Computed values

PBE0-D3(BJ)//ωB97X-D3(BJ) gives the MoBr2 + Cl⁺ + 2e⁻ channel in the electron ionization of gas-phase MoClBr2 (remark: not checked against measurements) a thermochemical threshold at 0 K of 16.89 eV.